## W(111) (Im-3m) with an AlTi4N3(0001) (P6_3/mmc) overlayer
r2SCAN+rVV10 results
interface separation energy: 4.62 J/m^2
minimum atom–atom distance between film and substrate: 2.48 angstrom
contact potential: 0.627 eV